We ran r²SCAN on Sc<sub>4</sub>AgMg<sub>2</sub>In (R-3m) and found that its ΔH<sub>f</sub> is -0.25 eV atom⁻¹.

When C<sub>6</sub>H<sub>6</sub>Se<sub>6</sub> (P2<sub>1</sub>/c) is calculated with r2SCAN+D3(BJ), the ΔH<sub>f</sub> is 0.18 eV atom⁻¹.

When rock-salt indium phosphide is calculated with HSE, the ΔH<sub>f</sub> is -0.02 eV atom⁻¹. As measured, InP (F-43m) has a formation enthalpy of -88.7 kJ/mol (298 K).

We ran GGA-PBEsol on full-Heusler MnIr<sub>2</sub>Si and found that its ΔH<sub>f</sub> is -0.36 eV atom⁻¹.

When Hf<sub>3</sub>Si<sub>5</sub>C<sub>8</sub> (P3m1) is calculated with SCAN (remark: doubtful: it includes the strain energy of another functional's geometry), the ΔH<sub>f</sub> is -0.17 eV atom⁻¹.

When InScSe<sub>2</sub> (C2/m) is calculated with GGA-PBEsol (remark: doubtful: it relaxed to a cell whose proportions differ from the given one's by over 8%), the ΔH<sub>f</sub> is -1.15 eV atom⁻¹.

When PtSeS (P2/m) (ordered, space group P2/m, 67% unlike pairs) is calculated with LDA (remark: doubtful: it includes the strain energy of another functional's geometry), the ΔH<sub>f</sub> is -0.40 eV atom⁻¹.

We ran rev-vdW-DF2 on LiFeI4 (P2/m) and found that its ΔH<sub>f</sub> is -0.75 eV atom⁻¹.

When CoTiN<sub>2</sub> (P3m1) is calculated with r²SCAN, the ΔH<sub>f</sub> is -0.79 eV atom⁻¹.

We ran rMS-RPBEl on Mn2Co3Si (P63/mmc) and found that its ΔH<sub>f</sub> is -0.25 eV atom⁻¹.

When AgCu7 (Fm-3m) is calculated with LDA, the ΔH<sub>f</sub> is 0.06 eV atom⁻¹.

When tungsten oxytetrabromide (WOBr<sub>4</sub>) (I4) is calculated with optPBE-vdW, the ΔH<sub>f</sub> is -1.21 eV atom⁻¹. When it is measured, the formation enthalpy is -548 kJ/mol (tetragonal).

We ran SevenNet-l3i5 (machine-learned potential) on Ti<sub>4</sub>AuAl<sub>3</sub> (P4/mmm) and found that its ΔH<sub>f</sub> is -0.44 eV atom⁻¹.

We ran GGA-PBEsol on AlNb<sub>2</sub>Mo (Immm) and found that its ΔH<sub>f</sub> is -0.13 eV atom⁻¹.

When TaIr<sub>2</sub> (Cmmm) is calculated with vdW-DF2 (remark: doubtful: it includes the strain energy of another functional's geometry), the ΔH<sub>f</sub> is -0.55 eV atom⁻¹.

We ran SevenNet-0 (machine-learned potential) on ordered CdSe<sub>0.25</sub>S<sub>0.75</sub> (Cmmm) and found that its ΔH<sub>f</sub> is -0.50 eV atom⁻¹.

When MnSTe (F-43m) is calculated with HSE, the ΔH<sub>f</sub> is 0.15 eV atom⁻¹.

When Pb7Se6Te (C2/m) is calculated with r²SCAN, the ΔH<sub>f</sub> is -0.65 eV atom⁻¹.

We ran rSCAN on Ni<sub>7</sub>Ge<sub>2</sub>Si<sub>2</sub> (P3m1) (remark: doubtful: it includes the strain energy of another functional's geometry) and found that its ΔH<sub>f</sub> is -0.32 eV atom⁻¹.

We ran r2SCAN+D3(BJ) on La<sub>2</sub>Te<sub>2</sub>S (R-3m) and found that its ΔH<sub>f</sub> is -1.90 eV atom⁻¹.

We ran r²SCAN on Mn<sub>3</sub>Fe<sub>7</sub>Ni<sub>2</sub>Pd<sub>2</sub> (P4mm) (remark: doubtful: it includes the strain energy of another functional's geometry) and found that its ΔH<sub>f</sub> is 0.14 eV atom⁻¹.

When W2HfS2Se4 (P3m1) is calculated with rev-vdW-DF2, the ΔH<sub>f</sub> is -0.79 eV atom⁻¹.

We ran r²SCAN on Fe<sub>11</sub>Si<sub>5</sub> (Pm-3m) and found that its ΔH<sub>f</sub> is -0.17 eV atom⁻¹.

We ran SCAN on thallium(I) oxide (Tl<sub>2</sub>O) (R-3m) (remark: doubtful: it includes the strain energy of another functional's geometry) and found that its ΔH<sub>f</sub> is -0.66 eV atom⁻¹. In the lab, it shows a formation enthalpy of -41.9 kcal/mol (298 K).

When TiNb<sub>5</sub>NiPt (Pmm2) is calculated with GGA-PBEsol, the ΔH<sub>f</sub> is -0.30 eV atom⁻¹.

When V8Ge (I4/mmm) is calculated with r²SCAN, the ΔH<sub>f</sub> is -0.12 eV atom⁻¹.

We ran RPA@r2SCAN on MgTiZnGa (Pmmm) (remark: doubtful: it includes the strain energy of another functional's geometry) and found that its ΔH<sub>f</sub> is -0.27 eV atom⁻¹.

When Co<sub>3</sub>CuIn<sub>4</sub> (P3m1) is calculated with HSE (remark: doubtful: it includes the strain energy of another functional's geometry), the ΔH<sub>f</sub> is 0.22 eV atom⁻¹.

We ran LDA on BaYSi<sub>4</sub> (P6/mmm) (remark: doubtful: it includes the strain energy of another functional's geometry) and found that its ΔH<sub>f</sub> is -0.55 eV atom⁻¹.

We ran r²SCAN on Ba2PdGa3 (Fmmm) and found that its ΔH<sub>f</sub> is -0.58 eV atom⁻¹.

When CoWS<sub>2</sub>Se<sub>2</sub> (P-3m1) is calculated with rev-vdW-DF2, the ΔH<sub>f</sub> is -0.40 eV atom⁻¹.

We ran HSE on ordered Cd<sub>0.5</sub>Hg<sub>0.5</sub>S<sub>0.5</sub>Se<sub>0.5</sub> (P3m1) and found that its ΔH<sub>f</sub> is -0.49 eV atom⁻¹.